Calculated properties

Compound	Symmetry	Method	Result	observed
Hf3NiC	Cmcm	r2SCAN	real permittivity ε′ at 633 nm -4.2; imaginary dielectric function ε2(633 nm) 19	-
Ti2FeNiIr2Ga2	P-4m2, #115	r2SCAN	E_f -0.7 eV per atom	-
CuInSe2	P3m1, #156	r²SCAN+rVV10	bulk elastic modulus 60 GPa	CuInSe2 (chalcopyrite, I-42d): bulk modulus = 48 GPa
Sc4MgCo3	P4/mmm	r2SCAN	partial DOS of Sc 3d states at EF per eV and Sc atom 0.32; partial DOS of Co 3d states at EF per eV and Co atom 0.13	-
Li3Cr4O8	R-3m, #166	r²SCAN+U	CBM effective mass 22.00 m_e	-
Sc3Bi2As	Fddd	r²SCAN+rVV10	As 4s PDOS per atom integrated over occupied states 1.6; normalized first moment of the occupied As 4s projected density of states about EF -11.05 eV; As 4p PDOS per atom integrated over occupied states 4.1; normalized first moment of the occupied As 4p projected density of states about EF -3.04 eV	-
Ba2Pd3GaSn4	P-4m2, #115	r2SCAN	mean atoms-in-molecules (AIM) charge on Ba 1.27 e; mean atoms-in-molecules (AIM) charge on Pd -0.85 e; mean atoms-in-molecules (AIM) charge on Ga -0.15 e; mean atoms-in-molecules (AIM) charge on Sn 0.04 e	-
Sc6ZnP2Se3	C2/m	r2SCAN	mean atoms-in-molecules (AIM) charge on Sc 1.62 e; mean atoms-in-molecules (AIM) charge on Zn -1.62 e; mean atoms-in-molecules (AIM) charge on P -1.90 e; mean atoms-in-molecules (AIM) charge on Se -1.44 e	-
BaSrCa2Rh	P4/mmm, #123	r2SCAN	partial DOS of Ba 5d states at EF per eV and Ba atom 0.74; partial DOS of Sr 4d states at EF per eV and Sr atom 0.72; partial DOS of Ca 3d states at EF per eV and Ca atom 0.32; partial DOS of Rh 4d states at EF per eV and Rh atom 0.21	-
K2NbOF5	I4	r2SCAN	mean atoms-in-molecules (AIM) charge on K 0.91 e; mean atoms-in-molecules (AIM) charge on Nb 2.98 e; mean atoms-in-molecules (AIM) charge on O -1.08 e; mean atoms-in-molecules (AIM) charge on F -0.74 e	-
La5In2Bi2	Cmce	r²SCAN+rVV10	E_f -0.9 eV per atom	-
Ga2CrPuO8	Cmmm, #65	r²SCAN+U	distance between the nearest chromium and oxygen atoms 1.89 Å; distance between the nearest gallium and oxygen atoms 1.97 Å; distance between the nearest plutonium and oxygen atoms 2.03 Å	-
C15 ScNi2	-	r2SCAN	shortest Ni–Ni distance 2.42 Å; distance between the nearest scandium and nickel atoms 2.84 Å	-
La4N3S	R-3m, #166	r2SCAN	electronic DOS at the Fermi energy 0.19 per eV per atom	-
ZrNi8Au3	R3m, #160	r2SCAN	partial DOS of Zr 4d states at EF per eV and Zr atom 0.49; partial DOS of Ni 3d states at EF per eV and Ni atom 0.79; partial DOS of Au 5d states at EF per eV and Au atom 0.13	-
LaVO2(IO3)4·H2O	P21, #4	r²SCAN with spin–orbit coupling	spin splitting of the valence band 4 meV; spin splitting ΔCB 4 meV	-